Simulation summary

At the RPBE//rev-vdW-DF2 level, the reaction MoF5(g) → 1/6 Mo(s) + 5/6 MoF6(g) (remark: this method missed its lab check, putting depositions too far uphill) shows a reaction energy without zero-point or thermal corrections of -0.28 eV, a reaction free energy ΔG(T = 200 °C, p_i = 1 bar for each gas) of 0.09 eV, a reaction free energy ΔG(T = 300 °C, p_i = 1 bar for each gas) of 0.17 eV and a reaction free energy ΔG(T = 400 °C, p_i = 1 bar for each gas) of 0.24 eV.